ZrMoCS (P-6m2, no. 187) by PW91 (remark: doubtful: it includes the strain energy of another functional's geometry) → ΔEf -0.85 eV per atom
LaBi2FeO6 (R3) by PBE → atomic volume 15.5 Å³ per atom
W4S3Se5 (P3m1, no. 156), P3m1 ordering, 10% unlike pairs by PBE+D3(BJ) → total energy minus that of the P3m1 configuration in which 30% of pairs are unlike 3.412 meV per atom
Cs3PtF5 (P4/mbm) by MACE-MPA-0 (machine-learned potential) → lowest optical-branch frequency at the BZ center (negative for an imaginary mode) -46.27 cm⁻¹